Crystal & Case & Method & Remark & 0 K dissociation energy [eV] \\
\hline
dissociation of C$_{2}$F$_{3}$Cl⁺ into CFCl and CF$_{2}$⁺ in the gas phase & parent molecule: chlorotrifluoroethylene & ωB97M-V//ωB97X-D3(BJ) & not checked against measurements & 5.32 \\
gas-phase elimination of atomic chlorine from InCl$_{3}$(OH$_{2}$)⁺ yielding InCl$_{2}$(OH$_{2}$)⁺ & - & ωB97M-V//ωB97X-D3(BJ) & not checked against measurements & 0.77 \\
fragmentation pathway [RuO$_{2}$Br]⁺ → RuOBr + [O]⁺ (gas phase) & - & ωB97M-V//ωB97X-D3(BJ) & not checked against measurements; unsure, as CCSD(T) disagrees; a ground state's spin is unsure & 8.01 \\
gas-phase elimination of atomic oxygen from MoO$_{2}$(OH)$_{2}$⁺ yielding MoO(OH)$_{2}$⁺ & - & ωB97M-V//ωB97X-D3(BJ) & not checked against measurements & 3.46 \\
gas-phase elimination of atomic fluorine from WF$_{2}$(OH)⁺ yielding WF(OH)⁺ & - & ωB97M-V//ωB97X-D3(BJ) & not checked against measurements; a ground state's spin is unsure; spin-contaminated & 5.47 \\
gas-phase dissociation AcOMe⁻ (in loosely held pieces) → OAc⁻ + CH3 & parent molecule: methyl acetate & ωB97M-V//ωB97X-D3(BJ) & not checked against measurements; the ion is at best metastable & 0.18 \\
the gas-phase dissociation PtBr4⁺ → PtBr3 + Br⁺ & - & ωB97M-V//ωB97X-D3(BJ) & not checked against measurements; a ground state's spin is unsure & 3.52 \\
gas-phase elimination of atomic hydrogen from InHBr$_{2}$⁺ yielding InBr$_{2}$⁺ & - & ωB97M-V//ωB97X-D3(BJ) & not checked against measurements & 0.76 \\
the gas-phase dissociation Si(NMe2)2(NEtMe)⁺ → Si(NMe2)(NEtMe) + NMe2⁺ & - & ωB97M-V//ωB97X-D3(BJ) & not checked against measurements; a ground state's spin is unsure; the ion is taken intact, though it has a lower isomer & 5.95 \\
fragmentation pathway [CHF$_{2}$Cl]⁺ → CF$_{2}$Cl + [H]⁺ (gas phase) & - & ωB97M-V//ωB97X-D3(BJ) & not checked against measurements; may be wrong, to judge by measurements & 5.89 \\
gas-phase dissociation SnMe(NH2)3⁺ → SnMe(NH2)2 + NH2⁺ & - & ωB97M-V//ωB97X-D3(BJ) & not checked against measurements & 6.04 \\
gas-phase dissociation Zr(OiPr)⁻ → Zr⁻ + OiPr & - & ωB97M-V//ωB97X-D3(BJ) & not checked against measurements; an atom's spin-orbit lowering may be too small & 4.88 \\